First-principles data

zinc-blende ZnSe in F-43m | HLE16 | mean electronic dielectric constant ε_∞ 5.123 | zero-frequency electronic refractive index (directional average) 2.264 | birefringence n_∥ − n_⊥ relative to the optic axis 0.000; vs experiment: electronic permittivity = 5.9 (cubic), refractive index = 2.41 (infrared)
AlSnRbF6 in P1, triclinic | SG4 | mean electronic dielectric constant ε_∞ 2.443 | zero-frequency electronic refractive index (directional average) 1.563
LiIBr2 in P63/mmc, -1% uniaxial strain along [1-100] | DFT (r2SCAN) (remark: doubtful) | mean electronic dielectric constant ε_∞ 4.463 | zero-frequency electronic refractive index (directional average) 2.113
K2SrSnTe4 in I-42m, +1.5% uniaxial strain along [100], other dimensions held | DFT-PBEsol (remark: doubtful) | mean electronic dielectric constant ε_∞ 7.243 | zero-frequency electronic refractive index (directional average) 2.691
CdZn3O2SeS in P1, triclinic | DFT (r2SCAN) (remark: doubtful) | mean electronic dielectric constant ε_∞ 5.861 | zero-frequency electronic refractive index (directional average) 2.421
MoY6O12 in R-3, rhombohedral, -3% uniaxial strain parallel to [11-20] | r2SCAN+D3(BJ) | mean electronic dielectric constant ε_∞ 4.461 | zero-frequency electronic refractive index (directional average) 2.112
InTlFrCl3 in Cmmm, orthorhombic | DFT-PBEsol | mean electronic dielectric constant ε_∞ 3.884 | zero-frequency electronic refractive index (directional average) 1.971
Cd4PbTeSe4 in Cm, monoclinic | DFT-PBEsol | mean electronic dielectric constant ε_∞ 7.960 | zero-frequency electronic refractive index (directional average) 2.821
PtHfLi4O6 in C2, monoclinic | DFT (r2SCAN) | mean electronic dielectric constant ε_∞ 4.316 | zero-frequency electronic refractive index (directional average) 2.078
Rb2I2BrCl in Cm, monoclinic, periodic 1/1 multilayer | DFT-PBEsol | mean electronic dielectric constant ε_∞ 3.445 | zero-frequency electronic refractive index (directional average) 1.856
RuRbKS2Cl4 in I-4m2, tetragonal | r2SCAN+D3(BJ) (remark: doubtful) | mean electronic dielectric constant ε_∞ 6.916 | zero-frequency electronic refractive index (directional average) 2.630
AlZn2CuSe4 in I-42m, tetragonal | DFT-PBEsol (remark: doubtful) | mean electronic dielectric constant ε_∞ 7.963 | lattice thermal conductivity (κ_xx + κ_yy + κ_zz)/3 at 300 K 9.884 W/(m K) | basal-plane (⊥ c) lattice thermal conductivity at T = 300 K 9.829 W/(m K) | κ_L along the c axis at 300 K 9.996 W/(m K) | direction-averaged lattice contribution to the thermal conductivity at 300 K with every element isotopically pure 10.14 W/(m K) | zero-frequency electronic refractive index (directional average) 2.822
GaAlCa2O5 in Cm, monoclinic | DFT-PBEsol | mean electronic dielectric constant ε_∞ 3.676 | zero-frequency electronic refractive index (directional average) 1.917
Zn2CdAl2Se6 in P1 | r2SCAN+D4 | mean electronic dielectric constant ε_∞ 5.741 | zero-frequency electronic refractive index (directional average) 2.396
Pb3ZnS4 in C2/m, monoclinic | DFT-PBEsol (remark: doubtful) | mean electronic dielectric constant ε_∞ 14.68 | zero-frequency electronic refractive index (directional average) 3.832
Na2MgZrSe4 in P2/m, +1% biaxial strain in the (010) plane | DFT (r2SCAN) (remark: doubtful) | mean electronic dielectric constant ε_∞ 6.531 | zero-frequency electronic refractive index (directional average) 2.555